Compound, Case, Functional, Remark, Result
"loss of one H atom from adsorbed CH3OH to the Mo(110) surface, leaving CH2OH* and H*, at a CO precoverage of 12.5 per nm²", 1.12 nm² cell, optB88-vdW//rev-vdW-DF2, the same calculation in rev-vdW-DF2 missed its lab check on clean surfaces' barriers, "activation energy from the adsorbed reactant 1.26 eV; transition-state energy relative to the separately adsorbed products 0.62 eV; transition-state energy relative to the gas-phase reactant 0.85 eV; transition-state energy relative to that on the clean surface, both referenced to the gas phase 0.94 eV"
RhCl(PF3)2(a) → RhCl(PF3)(a) + PF3(a) on boron-precovered rhodium (111) at 23.5 B nm⁻², 1.57 nm² cell, rev-vdW-DF2, "this method missed its lab check on clean surfaces' barriers; the surface itself rearranges; a bond is so stretched that an adsorbate may be little more than its pieces; the layer rearranges into a higher form than its reference, and a lower one may exist; it may split as it lands; the layer has a lower arrangement that the search missed; the barrier may be far too high, as the path may not begin at the reactant's lowest pose; the search may have missed a lower arrangement of the layer", activation energy from the adsorbed reactant 1.05 eV
surface step SiIOC(CH3)(CHC(CH3)(O))* → SiOC(CH3)(CHC(CH3)(O))* + I* on the Co/Si-terminated CoSi2(110) surface, -, rev-vdW-DF2, this method missed its lab check; DFT didn't follow the whole path, activation energy from the adsorbed reactant 0.36 eV
reaction Ru(C6H6)(chd)* → Ru(cyclo[CH2CHCHCHCHCH])(C6H6)* + H* on Ru(10-15), "chd: 1,3-cyclohexadiene", r2SCAN+rVV10//rev-vdW-DF2, "the same calculation in rev-vdW-DF2 missed its lab check; an adsorbate's ring lies on the surface, and has nearly left its metal; DFT didn't follow the whole path", activation energy from the adsorbed reactant 0.41 eV